monoclinic Co₂SbAsS₂ (001) surface (P2₁, monoclinic), thickness t = 5.7 Å by PBE => surface energy 0.7 J/m²